First-principles data

Within r2SCAN+rVV10, the band of the rock of CH3 bonded to N (mixed with the symmetric N-C stretch of CH3 bonded to N; the 5th highest in wavenumber of 5 such; one mode per cell) at the reacting site after the step O-H* + SiMe2(NMe2)2 → O-SiMe(NMe2)2* + CH4 on low-cristobalite SiO2(101) (single-silanol coverage: 4.9 nm⁻²) (computational cell 1.6 nm² in area) (remark: not checked against measurements; the product may have lower forms) is found to have an infrared band strength per cell for out-of-plane polarisation of 52 km/mol. The band of the Ge-H stretch of GeH bonded to Ge and two Si (one mode per cell) at the reacting site after the step AsH3(g) → AsH2* + H* (at the two atoms of one dimer (bare Ge and bare Ge)) on Si(001)-(2×1):H surface (termination intact outside the sites involved) (computational cell 2.4 nm² in area) was studied in PBEsol (remark: not checked against measurements; the product may have lower forms), where its infrared band strength per cell for out-of-plane polarisation equals 18 km/mol. The band of the antisymmetric C-H stretch of CH3 bonded to N (the lower in wavenumber of 2 such; one mode per cell) at the reacting site after the step N-H* + SiMe2(NMe2)2 → N-SiMe(NMe2)2* + CH4 on (0001) surface of β-Si3N4 bearing 6.0 NH2 and 6.0 NH per square nanometer (computational cell 1.5 nm² in area) was studied in PBEsol (remark: not checked against measurements; the product may have lower forms), where its infrared band strength per cell for out-of-plane polarisation equals 6.3 km/mol.